First-principles data

According to r²SCAN+rVV10, the band of the antisymmetric Si-N stretch of NH bonded to two Si (mixed with the bend of NH bonded to two Si; 9 modes per cell) on β-Si3N4(0001) with 6.0 Cl and 6.0 NH per nm² (1.5 nm² cell) has a bond length averaged over the stretching bonds of 1.691 angstrom and a bond-projected interatomic force constant in Cartesian coordinates of 22.8 eV/Å².
According to PBEsol, the band of the Si-O stretch of OH bonded to Si (the lower in wavenumber of 2 such; 11 modes per cell) on 4H-SiC(0001), with one OH on each top Si atom (1.0 nm² cell) (remark: an idealized termination) has a bond length averaged over the stretching bonds of 1.665 angstrom.
According to r²SCAN+rVV10, the band of the C-C stretch of CH bonded to two C and Hf (the lower in wavenumber of 2 such; 2 modes per cell) at the reacting site after the step O-Hf(C5H5)2Cl* + H2O → O-Hf(C5H5)2(OH)* + HCl (earlier: HfCp2Cl2 binds at O-H and loses Cl as HCl) on (101) surface of α-cristobalite SiO₂ with 4.9 Q³ silanols/nm² (1.6 nm² cell) (remark: the product may have lower forms) has a bond length averaged over the stretching bonds of 1.415 angstrom and a bond-projected interatomic force constant in Cartesian coordinates of 29.2 eV/Å².
At the r²SCAN+rVV10 level, the band of the O-H stretch of OH bonded to Si (one mode per cell) at the reacting site after the step O-H* + MoO2Cl2 → O-MoO2Cl* + HCl on Si(111), with one OH on each top Si atom (1.2 nm² cell) (remark: an idealized termination; the product may have lower forms) shows a bond length averaged over the stretching bonds of 0.965 angstrom and a bond-projected interatomic force constant in Cartesian coordinates of 48.4 eV/Å².
At the r²SCAN+rVV10 level, the band of the S-H stretch of SH bonded to three Mo (one mode per cell) at the reacting site after the step H2S → SH* + H* (H2S dissociates at a bond to H) on Mo(110)-(2×1)-O with O in threefold hollows at half-monolayer coverage (1.1 nm² cell) (remark: the product may have lower forms) shows a bond length averaged over the stretching bonds of 1.359 angstrom and a bond-projected interatomic force constant in Cartesian coordinates of 21.7 eV/Å².
According to r²SCAN+rVV10, the band of the N-C stretch of CH2 bonded to C and N (mixed with the C-C stretch of CH3 bonded to C; the lower in wavenumber of 2 such; one mode per cell) at the reacting site after the step Ge-H* + Hf(NEtMe)4 → Ge-NEtMe* + HfH(NEtMe)3 on hydrogen-terminated germanium (100)-(2×1) with one hydrogen atom at each end of every dimer (1.3 nm² cell) (remark: the product may have lower forms) has a bond length averaged over the stretching bonds of 1.460 angstrom, a bond-projected interatomic force constant in Cartesian coordinates of 18.3 eV/Å² and a fraction of the band's vibrational character from the assigned motion of 33 %.
According to PBEsol, the band of the antisymmetric Ti-O stretch of OH bonded to three Ti (8 modes per cell) on TiN(111) with a full layer of O where the next N would be and H on 1/3 of those O (0.9 nm² cell) (remark: an idealized termination) has a bond length averaged over the stretching bonds of 2.129 angstrom.
According to r²SCAN+rVV10, the band of the O-H stretch of OH bonded to Ga (one mode per cell) at the reacting site before the step O-H* + SiMe3(NMe2) → O-SiMe3* + HNMe2 on amorphous InGaZnO₄ with 6.9 OH/nm² (1.2 nm² cell) (remark: one small patch, and a learned potential made the glass) has a bond length averaged over the stretching bonds of 0.961 angstrom and a bond-projected interatomic force constant in Cartesian coordinates of 50.2 eV/Å².
According to r²SCAN+rVV10, the band of the symmetric Ir-C stretch of CH2 bonded to two Ir (one mode per cell) at the reacting site after the step Me* → CH2* + H* (earlier: Me is adsorbed alone) on uncovered (111) face of iridium (1.0 nm² cell) (remark: other bonds also changed, which the equation doesn't show; the product may have lower forms) has a bond length averaged over the stretching bonds of 2.069 angstrom and a bond-projected interatomic force constant in Cartesian coordinates of 8.5 eV/Å².
At the PBEsol level, the band of the O-H stretch of weakly hydrogen-bonded OH bonded to three La (one mode per cell) at the reacting site after the step O-H* + SiMe3(NMe2) → O-SiMe3* + HNMe2 on hydroxyl-covered (0001) facet of hexagonal-phase La₂O₃ (10.0 OH/nm²) (1.2 nm² cell) (remark: one of several forms of this termination; the product may have lower forms) shows a bond length averaged over the stretching bonds of 0.974 angstrom.
At the r²SCAN+rVV10 level, the band of the symmetric Ru-O stretch of O bonded to three Ru (the higher in wavenumber of 2 such; one mode per cell) at the reacting site after the step RuO4 → RuO3* + O* on uncovered (0001) face of ruthenium (1.0 nm² cell) (remark: the product may have lower forms) shows a bond length averaged over the stretching bonds of 1.982 angstrom and a bond-projected interatomic force constant in Cartesian coordinates of 9.8 eV/Å².
At the PBEsol level, the band of the Si-O stretch of OH bonded to Si (mixed with the bend of OH bonded to Si; motion of the slab's own bonds; the lower in wavenumber of 2 such; 3 modes per cell) at the reacting site before the step O-H* + SiMe3(NMe2) → O-SiMe3* + HNMe2 on Si0.5Ge0.5(100), with OH on each dimer's Si and H on its Ge, on alternate sides of the row (1.2 nm² cell) (remark: one random arrangement of the alloy) shows a bond length averaged over the stretching bonds of 1.670 angstrom.
According to rev-vdW-DF2, the band of the Rh-N stretch of NH2 bonded to N and Rh (mixed with the skeletal bend at NH bonded to N and two Rh; one mode per cell) at the reacting site after the step N2H4 → NHNH2* + H* (N2H4 dissociates at a bond to H) on uncovered (111) face of rhodium (1.0 nm² cell) (remark: the product may have lower forms) has a bond length averaged over the stretching bonds of 2.125 angstrom.
According to PBEsol, the band of the O-H stretch of weakly hydrogen-bonded OH bonded to two Hf (one mode per cell) at the reacting site after the step O-H* + MoO2Cl2 → O-MoO2Cl* + HCl on OH-terminated monoclinic HfO₂(001) (7.6 bridging OH nm⁻²) (1.1 nm² cell) (remark: the product may have lower forms) has a bond length averaged over the stretching bonds of 0.979 angstrom.